hybrid DFT (HSE06) predicts that the (101) face of MoPt5Cu4 (P4/mmm, #123) (d_slab = 10.9 Å) (remark: doubtful: it includes the strain energy of another functional's geometry) has a surface formation energy of 2.0 J m⁻².
SOGGA predicts that the (100) face of CoNi2Zn (I4/mmm, #139) (d_slab = 3.5 Å) has a N(E) within ~0.2 eV of EF of 1.503 states/eV per atom, a spin polarisation of the electronic states near the Fermi level of -72.48 % and a max. atomic spin moment ms of 1.785 Bohr magnetons.
DFT-PBEsol predicts that the (100) face of LaPd5Ag2 (I4/mmm, #139) (d_slab = 10.4 Å) has a surface formation energy of 1.4 J m⁻².
DFT (r2SCAN) gives a neutral Ga-on-Nb antisite in Nb2Zn3Ga (R-3m) (24-atom cell) a N(E) within ~0.4 eV of EF of 0.420 states/eV per atom.
DFT-PBEsol gives Fe incorporated on the Cu sublattice (Fe_Cu) (site 1 of 4) in Mg3ZrCu8 (P3m1, #156) (substituted fraction x = 1/24) a N(E) within ~0.4 eV of EF of 0.489 states/eV per atom, a spin polarisation of the electronic states near the Fermi level of -11.09 %, a net spin magnetisation per cell of 2.95 Bohr magnetons and a max. atomic spin moment ms of 2.571 Bohr magnetons.
hybrid DFT (HSE06) predicts that Pb incorporated on the Zr sublattice (Pb_Zr) in WC-type zirconium monotelluride (substituted fraction x = 1/18) has a N(E) within ~0.4 eV of EF of 0.221 states/eV per atom.
DFT (r2SCAN) predicts that Ge11Si (C2, #5) has an a of 5.650 Å, a cell length b of 16.94 Å and a cell length c of 5.653 Å.
r2SCAN+SOC predicts that Zr4Zn3Al (P4/mmm, #123) has a N(E) within ~0.4 eV of EF of 0.669 states/eV per atom.